tetragonal Ga₃In₂As₄Sb [#119] / PET-OMAD-S (machine-learned potential) / V/N 26.0 Å3/atom